Computed values

Crystal, Case, Functional, Remark, 0 K thermochemical threshold energy [eV]
gas-phase DEA pathway of AlH(SH) with AlH⁻ as the ionic fragment and SH as the neutral fragment, -, CCSD(T)//ωB97X-D3(BJ), not checked against measurements, 2.38
gas-phase electron-impact dissociative ionization e + NiCl2(NH3) → NiCl2⁺ + NH3 + 2e, -, ωB97M-V//ωB97X-D3(BJ), not checked against measurements; a ground state's spin is unsure; spin-contaminated, 12.57
gas-phase ion-pair dissociation e⁻ + RuHCl2 → RuCl2⁺ + H⁻ + e⁻, -, B2GP-PLYP-D3(BJ)//ωB97X-D3(BJ), not checked against measurements, 11.36
appearance of Cl⁺ from gaseous SnCl(OH) under electron impact (co-products: Sn(OH) + 2 e⁻), -, ωB97M-V//ωB97X-D3(BJ), not checked against measurements, 17.14
the gas-phase ion-pair formation e⁻ + TaCl2Br → TaCl2⁺ + Br⁻ + e⁻, -, PBE0-D3(BJ)//ωB97X-D3(BJ), not checked against measurements; a ground state's spin is unsure, 8.56
gas-phase DEA pathway of BH(NH3) with BH⁻ as the ionic fragment and NH3 as the neutral fragment, -, PBE0-D3(BJ)//ωB97X-D3(BJ), not checked against measurements; a ground state's spin is unsure, 0.47
the gas-phase dissociative electron attachment e⁻ + RhBr(CO)2 → Rh(CO)2 + Br⁻, -, B2GP-PLYP-D3(BJ)//ωB97X-D3(BJ), not checked against measurements, -0.06
gas-phase dipolar dissociation e⁻ + ZnCl → Zn⁺ + Cl⁻ + e⁻, -, ωB97M-V//ωB97X-D3(BJ), not checked against measurements, 7.97
gas-phase dissociative electron attachment e⁻ + tBuCOOH → (CH3)3CCO⁻ + OH, parent molecule: pivalic acid, PBE0-D3(BJ)//ωB97X-D3(BJ), not checked against measurements, 4.23
gas-phase dissociative ionization e⁻ + GeHMe2 → GeMe2⁺ + H + 2 e⁻, -, CCSD(T)//ωB97X-D3(BJ), not checked against measurements, 10.25
gas-phase DEA pathway from BH(OH2) to H plus a B(OH2)⁻ ion consisting of weakly bound subunits, -, r2SCAN-D4//ωB97X-D3(BJ), not checked against measurements; a structure keeps a stray imaginary mode; the neutral has a lower form, -2.17
dissociative attachment process e + SnF3Br → Br⁻ + SnF3 in the gas phase, -, B2GP-PLYP-D3(BJ)//ωB97X-D3(BJ), not checked against measurements, -0.19
gas-phase dissociative ionization e⁻ + MnMe2 → MnMe⁺ + CH3 + 2 e⁻, -, ωB97M-V//ωB97X-D3(BJ), not checked against measurements, 9.42
the gas-phase ion-pair formation e⁻ + Zr(CH2Ph)Cl3 → Zr(CH2Ph)Cl2⁺ (rearranged) + Cl⁻ + e⁻, -, B2GP-PLYP-D3(BJ)//ωB97X-D3(BJ), not checked against measurements, 7.10
gas-phase dissociative electron attachment e⁻ + IrCp(C2H4) → Ir(C2H4) + Cp⁻, -, ωB97M-V//ωB97X-D3(BJ), not checked against measurements, 2.06
dissociative attachment process e + CF2ClI → F⁻ + CFClI in the gas phase, -, CCSD(T)//ωB97X-D3(BJ), not checked against measurements, 1.45
gas-phase ion-pair formation e⁻ + W(CO)(NH3) → W(NH3)⁻ (as loosely held pieces) + CO⁺ + e⁻, -, PBE0-D3(BJ)//ωB97X-D3(BJ), not checked against measurements, 15.52
dissociative ionization of gaseous La(NH2) by electron impact yielding La⁺ + NH2 + 2 e⁻, -, ωB97M-V//ωB97X-D3(BJ), not checked against measurements; an atom's spin-orbit lowering may be too small, 9.57
dissociative attachment process e + CF2Cl2 → F⁻ + CFCl2 in the gas phase, -, ωB97M-V//ωB97X-D3(BJ), not checked against measurements, 1.61
the gas-phase dissociative electron attachment e⁻ + SiMe(CF3) → Si(CF3)⁻ + CH3, -, PBE0-D3(BJ)//ωB97X-D3(BJ), not checked against measurements, 1.24
gas-phase dissociative electron attachment e⁻ + GaMe2(dmp) → GaMe2⁻ + dmp, dmp: 3-dimethylaminopropyl, B2GP-PLYP-D3(BJ)//ωB97X-D3(BJ), not checked against measurements, 2.96
gas-phase dissociative electron attachment e⁻ + SnHEt3 → SnEt3 + H⁻, -, B2GP-PLYP-D3(BJ)//ωB97X-D3(BJ), not checked against measurements, 2.62
dissociative attachment process e + ZrBr3 → Br⁻ + ZrBr2 in the gas phase, -, B2GP-PLYP-D3(BJ)//ωB97X-D3(BJ), not checked against measurements, 1.41
the gas-phase dissociative electron attachment e⁻ + GeHMe3 → GeHMe2 + CH3⁻, -, r2SCAN-D4//ωB97X-D3(BJ), not checked against measurements, 3.27
gas-phase ion-pair dissociation e⁻ + GaClBr → GaBr⁺ + Cl⁻ + e⁻, -, B2GP-PLYP-D3(BJ)//ωB97X-D3(BJ), not checked against measurements, 8.09
gas-phase dissociative ionization e⁻ + tBu → CMe2 + CH3⁺ + 2 e⁻, parent molecule: tert-butyl radical, PBE0-D3(BJ)//ωB97X-D3(BJ), not checked against measurements; a ground state's spin is unsure, 14.21
gas-phase electron-impact dissociative ionization e + Mo(CO)(PH3) → Mo(CO)⁺ + PH3 + 2e, -, PBE0-D3(BJ)//ωB97X-D3(BJ), not checked against measurements; a ground state's spin is unsure; the neutral has a lower form, 7.61
gas-phase ion-pair dissociation e⁻ + NiHBr → NiBr⁺ + H⁻ + e⁻, -, ωB97M-V//ωB97X-D3(BJ), not checked against measurements; a ground state's spin is unsure, 10.51
gas-phase ion-pair formation e⁻ + Si(OMe)3(OEt) → Si(OMe)3⁺ + OEt⁻ + e⁻, -, ωB97M-V//ωB97X-D3(BJ), not checked against measurements, 9.75
gas-phase dissociative ionization e⁻ + Ni(EtCp)H → Ni(EtCp) + H⁺ + 2 e⁻, -, PBE0-D3(BJ)//ωB97X-D3(BJ), not checked against measurements, 16.52
"e + HfCl4(THF) → HfCl4⁻ + THF (dissociative attachment, gas phase)", thf: tetrahydrofuran, ωB97M-V//ωB97X-D3(BJ), not checked against measurements, -0.17
the gas-phase dissociative electron attachment e⁻ + ClF4 → ClF3⁻ + F, -, CCSD(T)//ωB97X-D3(BJ), not checked against measurements, -2.97